Simulation summary

Task: estimate the DFT-PBEsol result for substitutional Sn on the Ti site in TiMoN$_{2}$ (titanium molybdenum nitride) (space group P$\bar{3}$m1) (1 in 9).
Answer: lattice parameter along the a axis 2.850 Å, cell parameter along the c axis 5.564 Å, mean distance between the dopant and its 6 nearest neighbours 2.211 Å and lattice volume change on a per-atom basis 1.797 %

As measured, Ru (hexagonal, P63/mmc) has a density of 12.45 g/cm³.
Task: estimate the DFT-PBEsol result for Ru (space group Fm-3m).
Answer: lattice parameter along the a axis 3.768 Å, crystal density 12.55 g/cc, avg. NN distance r$_{NN}$ 2.664 Å and average bond length from Ru to its 12 closest atoms 2.664 Å

In the lab, In2Te3 (R-3m) shows a = 4.27, c = 29.65 Å (tetradymite type, high-pressure phase). In the lab, In2Te3 (β, sphalerite, F-43m) shows a density of 5.73 g/cm³.
Q: What does PBE+D3(BJ) give for Bi2Te3-type indium(III) telluride?
A: The lattice parameter along the a axis is 4.287 Å, the cell parameter along the c axis is 28.24 Å, the crystal density is 6.789 g/cc, the avg. NN distance r$_{NN}$ is 2.952 Å and the mean spacing of neighbouring layers is 9.413 Å.

Task: estimate the DFT-r2SCAN result for substitutional Bi on the Sr site in Sr$_{2}$TiTaO$_{6}$ (strontium titanium tantalum oxide) (space group P4/mmm) (25% Bi).
Answer: lattice parameter along the a axis 4.002 Å, cell parameter along the c axis 8.002 Å, mean distance between the dopant and its 12 nearest neighbours 2.828 Å and lattice volume change on a per-atom basis 1.283 %

Experiment gives CdS (P63mc) a = 4.13, c = 6.74 Å (wurtzite, 300 K) and a density of 4.82 g/cm³ (greenockite, hexagonal).
Task: estimate the DFT-PBE result for wurtzite cadmium sulfide.
Answer: lattice parameter along the a axis 4.196 Å, cell parameter along the c axis 6.829 Å, crystal density 4.607 g/cc, avg. NN distance r$_{NN}$ 2.565 Å and minimum distance between any two atoms 2.565 Å

Q: What does PBE+D3(BJ) give for Si substituting for In in InGa3Se4 (space group P21/m) (1 in 4)?
A: The lattice parameter along the a axis is 6.640 Å, the b is 3.816 Å, the cell parameter along the c axis is 15.99 Å, the mean distance between the dopant and its 4 nearest neighbours is 2.396 Å and the lattice volume change on a per-atom basis is -1.550 %.

Q: What does DFT-PBE give for substitutional B on the C site (site 3 of 4) in Hf$_{6}$TaC$_{7}$ (hafnium tantalum carbide) (space group C2/m) (14.3% B)?
A: The lattice parameter along the a axis is 10.90 Å, the b is 3.271 Å, the cell parameter along the c axis is 9.864 Å, the mean distance between the dopant and its 6 nearest neighbours is 2.366 Å and the lattice volume change on a per-atom basis is 1.476 %.

Q: What does DFT-r2SCAN give for intermetallic ZnPb (space group Pm$\bar{3}$m)?
A: The lattice parameter along the a axis is 3.611 Å.

Experiment gives RuTe2 (Pa-3) a = 6.373 Å (pyrite type (C2)).
Task: estimate the DFT-r2SCAN result for RuTe2 (space group Pa-3).
Answer: lattice parameter along the a axis 6.440 Å

Task: estimate the DFT-r2SCAN result for Al$_{3}$NPSb (space group Cm).
Answer: lattice parameter along the a axis 12.57 Å, b 3.700 Å, cell parameter along the c axis 5.268 Å, crystal density 3.694 g/cc, avg. NN distance r$_{NN}$ 2.119 Å and β (conventional cell) 114.7 deg

Q: What does DFT-r2SCAN give for substitutional Pb on the Al site in Ti$_{5}$Al$_{2}$C$_{3}$ MAX phase (25% Pb)?
A: The lattice parameter along the a axis is 3.099 Å, the cell parameter along the c axis is 48.67 Å, the mean distance between the dopant and its 12 nearest neighbours is 3.062 Å and the lattice volume change on a per-atom basis is 2.513 %.

Q: What does DFT-r2SCAN give for substitutional Sb on the S site in chalcopyrite lithium thioindate (space group I$\bar{4}$2d) (6.25% Sb)?
A: The lattice parameter along the a axis is 5.747 Å, the cell parameter along the c axis is 11.30 Å, the mean distance between the dopant and its 4 nearest neighbours is 2.780 Å and the lattice volume change on a per-atom basis is 2.402 %.

Q: What does DFT-r2SCAN give for ordered Si$_{0.5}$Ge$_{0.5}$ (space group P6$_{3}$mc)?
A: The lattice parameter along the a axis is 3.915 Å, the cell parameter along the c axis is 12.86 Å, the crystal density is 3.918 g/cc, the avg. NN distance r$_{NN}$ is 2.394 Å and the shortest distance between non-H atoms is 2.382 Å.

Measurements on Ga2O3 (R-3c) find a = 4.979, c = 13.429 Å (α (corundum type), 297 K, X-ray diffraction).
Q: What does DFT-PBEsol give for α-Ga2O3 (space group R-3c)?
A: The lattice parameter along the a axis is 5.005 Å and the cell parameter along the c axis is 13.46 Å.

Q: What does DFT-PBEsol give for ordered Mg$_{0.5}$Cd$_{0.5}$Te (space group P3m1)?
A: The lattice parameter along the a axis is 4.565 Å, the cell parameter along the c axis is 7.449 Å, the crystal density is 4.841 g/cc, the avg. NN distance r$_{NN}$ is 2.791 Å and the minimum distance between any two atoms is 2.783 Å.

As measured, V3Co (Pm-3n) has a = 4.675 Å (cubic).
Task: estimate the DFT-PBE result for A15 V$_{3}$Co.
Answer: lattice parameter along the a axis 4.648 Å

In the lab, Cu (Fm-3m) shows a = 3.61 Å (cubic) and a density of 8.96 g/cm³ (cubic, 298 K).
Task: estimate the DFT (LDA) result for copper.
Answer: lattice parameter along the a axis 3.516 Å, crystal density 9.712 g/cc, avg. NN distance r$_{NN}$ 2.486 Å and minimum distance between any two atoms 2.486 Å

Q: What does DFT-PBE give for substitutional vanadium on the Ti site in δ-titanium hydride (1 in 8)?
A: The lattice parameter along the a axis is 4.396 Å, the mean distance between the dopant and its 8 nearest neighbours is 1.853 Å and the lattice volume change on a per-atom basis is -1.773 %.

Q: What does DFT-PBE give for HfZrN (space group Pmn21)?
A: The lattice parameter along the a axis is 3.283 Å, the b is 5.395 Å, the cell parameter along the c axis is 5.382 Å, the crystal density is 9.886 g/cc, the avg. NN distance r$_{NN}$ is 2.250 Å and the minimum distance between any two atoms is 2.241 Å.

Task: estimate the DFT-PBEsol result for NbSnO4 (space group P-4m2).
Answer: lattice parameter along the a axis 3.533 Å, cell parameter along the c axis 5.148 Å, crystal density 7.121 g/cc, avg. NN distance r$_{NN}$ 2.104 Å and average bond length from Sn to its 4 closest atoms 2.139 Å

Q: What does DFT-PBEsol give for Mg substituting for Sc in ScFe2 (space group Fd-3m) (1 in 8)?
A: The lattice parameter along the a axis is 6.848 Å, the mean distance between the dopant and its 16 nearest neighbours is 2.862 Å and the lattice volume change on a per-atom basis is -0.524 %.

Task: estimate the PBE+D3(BJ) result for substitutional Fe on the Mo site in MoVS$_{4}$ (molybdenum vanadium sulfide) (space group P$\bar{6}$m2) (1 in 4).
Answer: lattice parameter along the a axis 3.134 Å, cell parameter along the c axis 11.69 Å, mean distance between the dopant and its 6 nearest neighbours 2.300 Å and lattice volume change on a per-atom basis -1.588 %

Q: What does rev-vdW-DF2 give for Mo2SeTe3 (space group P-3m1)?
A: The lattice parameter along the a axis is 3.476 Å and the cell parameter along the c axis is 27.66 Å.

Q: What does DFT-PBE give for Au substituting for Pt in HfPtSi2 (space group Pmc21) (under -1.2% of biaxial strain in the (010) plane (on the ordered crystal's own axes), 12.5% Au)?
A: The lattice parameter along the a axis is 3.120 Å, the b is 6.927 Å, the cell parameter along the c axis is 6.082 Å, the mean distance between the dopant and its 6 nearest neighbours is 2.621 Å and the lattice volume change on a per-atom basis is 0.374 %.